First-principles data

Task: estimate the HSE06 result for Ba3Ca4H12BrCl in P-6, #174.
Answer: computed band gap 3.8 eV

Q: What does HSEsol give for LiP3H2 in Cc?
A: The computed band gap is 2.6 eV.

Task: estimate the r2SCAN result for AlN in F-43m, #216.
Answer: computed band gap 3.9 eV
Experimentally, it has a band gap of 5.34 eV (zinc blende, indirect).

Task: estimate the r2SCAN result for In2SiF6 in Fm-3m, #225.
Answer: computed band gap 4.1 eV

Task: estimate the HSE06 result for low cristobalite (SiO2).
Answer: computed band gap 7.6 eV
In the lab, SiO2 (amorphous, fused silica) shows a band gap of 9.0 eV (298 K).

Q: What does HSE06 give for La6MgAl3AsSe13 in P3, #143?
A: The computed band gap is 2.4 eV.

Q: What does r2SCAN give for Ta2Te in P4/nmm?
A: The computed band gap is 0.0 eV.

Task: estimate the r2SCAN result for CdZnGeSiN4 in I-4.
Answer: computed band gap 2.3 eV

Task: estimate the HSE06 result for GeSiO4 in C2/c, #15.
Answer: computed band gap 6.2 eV

Q: What does GW (G0W0 from r²SCAN) give for In16GeTe7S16 in Cmm2, #35 (start: r²SCAN)?
A: The computed band gap is 2.0 eV.

Q: What does HSE06 give for BAs3O6 in P21, #4?
A: The computed band gap is 5.4 eV.

Task: estimate the HSE06 result for KAgGeF6 in P321, #150.
Answer: computed band gap 5.0 eV

Task: estimate the r²SCAN+rVV10 result for HgOS in R3.
Answer: computed band gap 2.1 eV

Q: What does DD-r²SCANH give for 4H-SiC?
A: The computed band gap is 3.5 eV.
As measured, SiC (P63mc) has a band gap of 3.27 eV (4H).

Q: What does HSE06 give for RbHgF3 in P63cm, #185?
A: The computed band gap is 4.1 eV.

Q: What does HSE06 give for ZnTeO4 in P2/c, #13?
A: The computed band gap is 2.7 eV.

Task: estimate the an optimally tuned hybrid with spin-orbit coupling result for (As4SeS2)(As4S3)2 in Cm, #8.
Answer: computed band gap 3.0 eV

Q: What does HSE06 give for AgAl(CO3)(OH)2 in Imma, #74?
A: The computed band gap is 4.5 eV.

Q: What does r²SCAN+rVV10 give for VBr3 in Fddd?
A: The computed band gap is 0.7 eV.

Task: estimate the r2SCAN result for Li5Hf3N6 in P31m, #157.
Answer: computed band gap 0.0 eV

Task: estimate the r2SCAN result for MgV2O4 in I41/amd, #141.
Answer: computed band gap 0.7 eV

Task: estimate the r2SCAN result for Sr3SnNb8O24 in C2, #5.
Answer: computed band gap 2.4 eV

Q: What does HSE06 give for Cs3NbTeS3 in Pm, #6?
A: The computed band gap is 2.6 eV.

Q: What does r²SCAN+rVV10 give for AgAuSc2O4 in Pbcm?
A: The computed band gap is 2.4 eV.